Calculated properties

DD-PBE0 + transition-state theory with r²SCAN prefactors predicts that interstitial hydrogen in amorphous indium gallium zinc oxide (In:Ga:Zn = 2:3:1) (structure 7, 174 atoms per cell) (remark: a learned potential made the glass; the activation energy is too high, to judge by measurements) has a log10 of the defect diffusivity in cm²/s, charge +1, 100 °C of -19.9, a log10 of the defect diffusivity in cm²/s, charge +1, 200 °C of -16.0, a log10 of the defect diffusivity in cm²/s, charge +1, 300 °C of -13.5 and a log10 of the defect diffusivity in cm²/s, charge +1, 400 °C of -11.7.

HSE gives YMoC2 [Pnma] (r2SCAN structure, axes b < a < c) an a-axis ρ₀λ figure of merit in the constant-mean-free-path approximation of 29.8 ×10⁻¹⁶ Ω m², a resistivity–mean free path product for transport along b, constant-λ approximation of 17.6 ×10⁻¹⁶ Ω m², a c-axis ρ₀λ figure of merit in the constant-mean-free-path approximation of 22.2 ×10⁻¹⁶ Ω m² and a ρλ (constant λ, from direction-averaged σ) of 22.1 ×10⁻¹⁶ Ω m².

ωB97M-V//PBE0-D3(BJ) predicts that the gas-phase reaction Rh(hfac)(chd) + NH3 → Rh(NH2)(chd) + Hhfac (chd: 1,3-cyclohexadiene, hfac: hexafluoroacetylacetonato) (remark: not checked against measurements) has a reaction enthalpy ΔHr at T = 298 K of 168.2 kJ mol⁻¹, a ΔrG (298 K, 1 bar) of 153 kJ mol⁻¹, a ΔrG (500 K, 1 bar) of 141 kJ mol⁻¹ and a ΔrG (700 K, 1 bar) of 129 kJ mol⁻¹.

ωB97X-D3(BJ) predicts that gaseous RuMe3 (name: trimethylruthenium) has a zero-point vibrational energy of 2.905 eV.

optB88-vdW//rev-vdW-DF2 gives the reaction Al(N(CH3)2)2* → Al(N(CH3)2)* + N(CH3)2* on Al-terminated θ-CuAl2(001) (remark: this method puts whole depositions too far uphill) a reaction energy with each species adsorbed separately of 0.43 eV.

ωB97X-D3(BJ) predicts that gaseous HfCp2F⁻ (singlet, anion of: bis(cyclopentadienyl)fluorohafnium) has a q_Hirshfeld(Hf) of 0.30 e, a sum of Hirshfeld atomic charges over each C5H5 ligand of -0.47 e and a q_Hirshfeld(F) of -0.35 e.

HSE06-D3//r²SCAN+rVV10 predicts that SiMe3Cl adsorbed on bare wurtzite ZnO(10-10) (coverage 0.75 per nm², reacted: split into SiC3H9 (on O) and Cl (on Zn), 1 Si-Cl bond opened) (remark: not checked against measurements; other products may be lower) has a ΔE_ads, reactive, from the gas phase (exothermic < 0) of -2.39 eV.

transition-state theory on ωB97M-V//r²SCAN+rVV10 predicts that the reaction N-H* + MoO2Cl2 → N-MoO2Cl* + HCl at a full inhibitor layer of CF3COOH (bound by CF3COOH + NH2* → C2O2F3* + NH3; 3.4 per nm²) on NH2/NH-terminated amorphous Si3N4 (4.3 NH2/nm², 4.3 NH/nm²) (A = 1.16 nm², P = 10 Pa) (remark: not checked against measurements; its edge-sharing tetrahedra may be unusually reactive; one patch of a glass that a learned potential made; the slab has a lower form; with estimated vibrations) has a log10 of the site-normalized net reaction rate in s⁻¹ at 250 °C, with competing channels neglected of -6.3, a log10 of the site-normalized net reaction rate in s⁻¹ at 400 °C, with competing channels neglected of -5.0 and a log10 of the site-normalized net reaction rate in s⁻¹ at 550 °C, with competing channels neglected of -4.2.

HISS predicts that a peroxide defect (q = +2) formed by hole self-trapping in amorphous In-Zn oxide with In:Zn = 1:3 (on atoms within a few Å of an O site at the top of the valence band, originally bonded to Zn at 1.98 Å, Zn at 1.98 Å, In at 2.07 Å, Zn at 2.14 Å) (remark: a learned potential made the glass; not checked against measurements, and a related check on crystals missed; one site in one model) has an E_CBM - E(0/2+) of 1.76 eV and an E(0/2+) - E_VBM of 1.27 eV.

ωB97M-V/SMD//B3LYP-D4 with 12 explicit outer waters gives aqueous [Ce(NH3)(OH)(H2O)6]²⁺ (square antiprismatic, doublet) a summed IAO partial charge of the outer waters of 0.28 e.

ωB97X-D3(BJ) predicts that the gas-phase ligand exchange TaI5 + BH3 → TaHI4 + BH2I has a length of the reacting Ta–I bond in the first reactant of 2.61 Å, a MBO(Ta–I) for the reacting bond in the first reactant of 1.26, an atomic charge of Ta in the first reactant from Hirshfeld population analysis of 0.34 e, a separation between the B and H atoms of the second reactant's reacting bond of 1.20 Å, a Mayer bond order of the reacting B-H bond in the second reactant of 0.98 and a Hirshfeld charge on B in the second reactant of 0.18 e.

r²SCAN predicts that P21/c Hf0.5Zr0.5O2 with 3.12% of the cations replaced by Ba, charge-balanced by O vacancies at 1.56% site concentration (zero external stress, random alloy modelled by one Zr16Hf15BaO63 SQS) (remark: not checked against measurements) has a shortest pseudocubic lattice parameter of 5.135 Å, a bpc (apc ≤ bpc ≤ cpc) of 5.233 Å and a longest edge of the pseudocubic cell of 5.317 Å.